1. AlB2-type tantalum diboride: r²SCAN+SOC + Boltzmann transport (remark: the same calculation in r2SCAN missed its lab check; the phonons aren't converged) phonon-limited electrical resistivity along a at 373 K 17.4 μΩ·cm, ρ<sub>ph</sub> along the c axis at 373 K 16.3 μΩ·cm, phonon-limited electrical resistivity at 373 K, averaged over directions 17.0 μΩ·cm
2. gaseous RhF4: ωB97M-V//PBE0-D3(BJ) electronic ground-state spin multiplicity 4
3. a-SiO<sub>2</sub> with a surface OH coverage of 4.1 per nm², reaction O-H* + WCl5 → O-WCl4* + HCl at a full inhibitor layer of (dimethylamino)trimethylsilane (bound by SiMe3(NMe2) + H* → SiC3H9* + C2H7N; 2.8 per nm²), less one molecule per cell,, supercell area of 1.45 nm²: HSE06-D3(BJ)//r²SCAN+rVV10 (remark: not checked against measurements; one patch of a glass that a learned potential made; the slab has a lower form) adsorbed-product state energy with respect to the isolated reactants -0.56 eV, E(separated products) − E(separated reactants) -0.04 eV
4. gas-phase reaction GaCl2(NHtBu) → GaCl2(NH2) + Me2C=CH2: CCSD(T)//PBE0-D3(BJ) (remark: not checked against measurements) ΔH^‡(298 K), single step 295.9 kJ/mol
5. F-substituted AlN(0001) (9.0 NH<sub>2</sub> replaced per nm², top Al initially 75% NH<sub>2</sub>-capped and 25% NH<sub>3</sub>-capped), cell area 1.00 nm²: r²SCAN+rVV10 (remark: from a provisional projection; the polar slab has an unscreened field) average Al-N back-bond ICOHP before surface modification (bonds that stay intact, surface Al that receives 1 added F) -5.56 eV, back-bond strength as mean ICOHP after modification, intact Al–N bonds of surface Al bonded to 1 added F -5.56 eV
6. BaZnPb (P63/mmc), r2SCAN structure: r2SCAN G/A (ballistic) across (0001) 0.0367 ×10¹⁵ S/m², G/A (ballistic) across (10-10) 0.0679 ×10¹⁵ S/m², G/A (ballistic) across (11-20) 0.0687 ×10¹⁵ S/m², G/A (ballistic) across (10-11) 0.0649 ×10¹⁵ S/m²
7. polar orthorhombic Pca2₁ ZrO<sub>2</sub> with a proton bound to O at the 180° domain wall on (010), defect of charge +1 at the 4-coordinated O site (0.25, 0.25, 0.25) in paraelectric parent coordinates, one per 54 Å² of wall, tetragonal pattern unreversed, polar layers unshifted, oxygen staying within its cation tetrahedron as the wall advances: LDA on r²SCAN+rVV10 geometries (remark: not checked against measurements; the proton changes its anion as the wall passes; a lower form on the path isn't counted; a well on the path isn't counted; uncorrected for its images' field, which can attract the wall; the defect changes its form as the wall passes) activation energy for the domain wall to step through the defect (easier direction) 0.657 eV, activation energy for the domain wall to step through the defect (harder direction) 0.662 eV
8. B-Nb2O5 (C2/c), interstitial Mo, with the pure elements as reservoirs: r²SCAN with HSE06 band edges (remark: a lower state may be missing; an unsure finite-size correction; not checked against measurements) formation energy with the Fermi level at midgap -4.14 eV, most stable charge state with the Fermi level at midgap 6 e
9. breakdown of Ir(PF<sub>3</sub>)<sub>3</sub> already adsorbed on iridium (111) into Ir(PF<sub>3</sub>)<sub>2</sub>* and PF<sub>3</sub>*: RPBE//rev-vdW-DF2 (remark: no saddle, as the path falls straight to the products) barrier along the proposed path, relative to the adsorbed reactant 0.19 eV
10. the reaction Ta((CH3)3CN)(N(CH3)2)(NH2)* → Ta((CH3)3CN)(N(CH3)2)(NH)* + H* on N-terminated ε-TaN(10-11): harmonic transition-state theory on r²SCAN+rVV10//rev-vdW-DF2 (remark: the same calculation in rev-vdW-DF2 missed its lab check on barriers) base-10 logarithm of the forward reaction rate constant in s⁻¹ at 200 °C 4.7, base-10 logarithm of the forward reaction rate constant in s⁻¹ at 300 °C 6.2, base-10 logarithm of the forward reaction rate constant in s⁻¹ at 400 °C 7.3, lg(k<sub>rev</sub>/s⁻¹) at 300 °C, site-normalised, unit coverages -4.5
11. Si substituting for Mo at the coincidence interface of tetragonal MoSi2(110) with β-Si3N4(0001), Γ = 1/0.53 nm⁻² (antisite atoms), 3:1 surface-cell registry, azimuthal rotation 29.9°, Si<sub>3</sub>N<sub>4</sub> strained 3.1% and 2.8%: r2SCAN (remark: this method missed its lab check; an idealized interface, with no sites tried inside the Si3N4; the two sides sheared, so it depends on the coverage; the fracture surfaces are metastable; includes a transfer of charge that parted faces wouldn't have) work-of-separation change per antisite atom, Rice–Wang, Si<sub>3</sub>N<sub>4</sub> fracture surface (embrittling if negative) 0.46 eV, change in the ideal work of separation per unit area, antisite on the Si<sub>3</sub>N<sub>4</sub> fracture surface 0.14 J/m2
12. amorphous InGaZnO4 (cooled at 3 K/ps), In atom (bonded to 6 O; 3.14 Å from the defect) at interstitial H (charge -1; as a hydroxyl; nearest metals Ga at 2.4 Å, Ga at 2.4 Å, In at 2.6 Å, In at 2.7 Å and In at 2.9 Å): r2SCAN (remark: not checked against measurements; a learned potential made the glass; metals trap two of the electrons, and in HSE06 such forms are almost never as stable as charge +1; without the cell's charged background, about 0.2 eV higher per unit of positive charge; with the core hole its sign may differ) In 1s binding energy shift in the initial-state approximation, relative to the In mean in the pristine film -0.53 eV, ΔE<sub>B</sub>(In 1s, initial state) with respect to the same site in the defect-free cell -0.28 eV
13. Rh (Fm-3m), interstitial N, in the lowest form on its migration path: RPBE (remark: the same calculation in PBEsol missed its lab check) triply degenerate eigenvalue of the elastic dipole tensor (> 0 for dilatation of the crystal) 13.1 eV
14. Zr<sub>2</sub>Be<sub>17</sub> (R-3m), r²SCAN geometry: LAK + Boltzmann transport with a constant mean free path (remark: not checked against measurements) transverse orbital magnetoresistance ratio averaged over three axes for field times mean free path of 100 T nm 3.3 %, transverse orbital magnetoresistance ratio averaged over three axes for field times mean free path of 1000 T nm 67 %, longitudinal orbital magnetoresistance Δρ/ρ at Bℓ = 100 T nm, averaged over three axes 1.9 %, longitudinal orbital magnetoresistance Δρ/ρ at Bℓ = 1000 T nm, averaged over three axes 30 %
15. electron-impact ion-pair formation from gas-phase Mo(CO)<sub>2</sub> producing Mo(CO)⁻ and CO⁺: ωB97M-V//ωB97X-D3(BJ) (remark: not checked against measurements; a ground state's spin is unsure; spin-contaminated) thermochemical onset at 0 K 14.94 eV
16. Al substituting for Hf in a stack of amorphous HfO<sub>2</sub> sandwiched between TaN(001) electrodes, with 4.8 nm⁻² of excess O, 2.7 Å from the outermost atomic plane of the electrode at interface 1, coordinated by 1 N and 6 O, 8.0×10¹³ cm⁻²: LAK (remark: one site in one model; includes a wider rearrangement of the stack; only its sign was checked against measurements) electron Schottky barrier shift (positive if the effective work function rises) 0.11 eV
17. the reaction Ti(N(CH3)2)2Cl2* + AlH2* → Ti(N(CH3)2)2Cl* + AlH2Cl* on Al-terminated γ-TiAl(110): r²SCAN+rVV10//rev-vdW-DF2 (remark: this method puts whole depositions too far uphill; a bond is so stretched that an adsorbate may be little more than its pieces; the slab's lower magnetic state isn't used) reaction energy with each species adsorbed separately -0.25 eV
18. Gd-doped monoclinic ZrO<sub>2</sub> (P21/c) with Gd on 12.5% of cation sites and charge-compensating vacancies on 3.12% of O sites, Zr<sub>28</sub>Gd<sub>4</sub>O<sub>62</sub> SQS supercell, one configuration, matched to the polar phase's (001) plane at 0% biaxial strain, own lowest-energy orientation: r²SCAN+rVV10 density 6.075 g/cm3, effective polar phonon wavenumber 336 1/cm
19. free-standing HfO<sub>2</sub> slab (parent phase: polar orthorhombic Pca21, orientation: (101), cation layers: 8), c as the polar axis, each termination takes up 3 HCl per cell of area 36 Å², terminations named for their as-cleaved polarity: r²SCAN+rVV10 (remark: not checked against measurements; the film left that phase as it relaxed, and what it became depends on the search) ECN of cation layer 7 from the P+ surface 6.3, ECN of cation layer 8 from the P+ surface 6.3
20. alpha-alumina, vacancy–Cl defect pair (Va<sub>O</sub>–Cl<sub>O</sub>), most stable configuration on the diffusion path: DD-r²SCAN (remark: a rival form or path lies close; not checked against measurements) charge-state +1 relaxation volume, Fermi level pinned to the valence band edge 9.6 Å³, relaxation volume of the defect with charge +1, electron chemical potential at the CBM 17.6 Å³
21. CH3CO adsorbed on Mo(111): RPBE//rev-vdW-DF2 (remark: the same calculation in rev-vdW-DF2 missed its lab check) formation energy relative to CH<sub>4</sub>(g), H<sub>2</sub>O(g) and H<sub>2</sub>(g) 2.06 eV
22. transition state for MoF<sub>6</sub> + Si(NH<sub>2</sub>)(OSiH<sub>3</sub>)<sub>3</sub> → Mo(NHSi(OSiH<sub>3</sub>)<sub>3</sub>)F<sub>5</sub> + HF in the gas phase, singlet path; second reactant: a molecular model of an amino group on oxide; surface modeled: silicon oxynitride: ωB97X-D3(BJ) absolute frequency of the imaginary mode 272 1/cm, total Hirshfeld charge of the reactant 1 fragment -0.03 e
23. 180° wall between polar domains on the (11-20) plane of wurtzite GaN, {11-20} inversion domain boundary, biaxially strained by -1% in the plane normal to [0001]: r2SCAN (remark: not checked against measurements) wall energy 398.1 mJ/m², domain-wall migration barrier per unit area 340.5 mJ/m², difference in polarization between the domains on either side of the wall 275.1 μC/cm²
24. gas-phase reaction Cu(hfac)2(NH2Me) → Cu(hfac)2 + MeNH2, hfac: hexafluoroacetylacetonato: ωB97M(2)//PBE0-D3(BJ) (remark: this method missed its lab check) bond dissociation enthalpy at 298 K 77.4 kJ/mol
25. fragmentation of adsorbed Ni(PF<sub>3</sub>)<sub>2</sub> into Ni(PF<sub>3</sub>) and PF<sub>3</sub> adspecies on Si-terminated NiSi<sub>2</sub>(111): optB88-vdW//rev-vdW-DF2 (remark: this method puts whole depositions too far uphill) reaction energy with each species adsorbed separately 0.02 eV
26. reaction CH<sub>2</sub>F<sub>2</sub>(g) + e⁻ → CH<sub>2</sub>F⁺(g) + F⁻(g) + e⁻: r²SCAN-D4//ωB97X-D3(BJ) (remark: not checked against measurements) thermochemical onset at 0 K 10.90 eV
27. the gas-phase ion-pair formation e⁻ + Al(CH2Ph)Cl2 → AlCl2⁻ + CH2Ph⁺ + e⁻: r²SCAN-D4//ωB97X-D3(BJ) (remark: not checked against measurements) thermochemical onset at 0 K 7.98 eV
28. isolated neutral Zn–Tc atom pair, collision treated classically, repulsive wall only, lowest state found, as a function of relative translational energy: scalar-relativistic r²SCAN (remark: not checked against measurements) diffusion cross section at 100 eV 4.12 Å², diffusion cross section at 300 eV 2.56 Å², diffusion cross section at 1000 eV 1.41 Å², diffusion cross section at 3000 eV 0.771 Å²
29. the aqueous cleavage of the Si-N bond of SiF3-N(SiH3)2 (a cluster model of silicon nitride) by H3PO4, 3 further explicit waters, etchant at 1 mol/L, associative path: r²SCAN-D4/SMD//B3LYP-D4 (remark: this method missed its lab check) complexation free energy at 25 °C (reactant complex minus separated reactants) 24.6 kJ/mol, Gibbs free energy of the first transition state (Si-O bond formation) relative to the separated reactants at 25 °C 26.2 kJ/mol, ΔG of the first intermediate (adduct) vs. separated reactants at 25 °C 7.7 kJ/mol, ΔG of TS2 vs. separated reactants (H transfer, 25 °C) 32.6 kJ/mol, relative free energy at 25 °C of the adduct formed as the second intermediate, with the sum of the isolated reactants set to zero 12.4 kJ/mol, G<sub>rel</sub> of the 3rd TS (Si-N bond-breaking step, T = 25 °C, zero at isolated reactants) 23.3 kJ/mol
30. gaseous FCN, name: cyanogen fluoride: ωB97M-V//ωB97X-D3(BJ) proportion of N 2p character in the vertically ionised molecular orbital 53 %, proportion of C 2p character in the vertically ionised molecular orbital 29 %, proportion of F 2p character in the vertically ionised molecular orbital 14 %, share of the vertical-ionization hole orbital not accounted for by the isolated atoms' occupied shells 5 %, RMS radius of the orbital vacated by vertical ionization 1.2 Å
31. non-crystalline In–Ga–Zn oxide with [In]:[Ga]:[Zn] = 3:1:2, O atom (bonded to 2 In and 1 Ga; to 1 In, 1 Ga and 1 Zn without the defect; 3.71 Å from the defect) at interstitial H (charge +1; as a hydroxyl; nearest metals Zn at 2.4 Å, In at 2.5 Å, Ga at 2.6 Å, Ga at 2.9 Å and In at 2.9 Å): r2SCAN (remark: such values missed their lab check; a learned potential made the glass; includes a lasting rearrangement of the glass) ¹⁷O C_Q 5.48 MHz, EFG tensor asymmetry 0.67
32. gas-phase ion-pair formation e⁻ + MoO2Cl2(NHMe2) → MoO2Cl2⁻ + HNMe2⁺ + e⁻: r²SCAN-D4//ωB97X-D3(BJ) (remark: not checked against measurements) thermochemical onset at 0 K 6.45 eV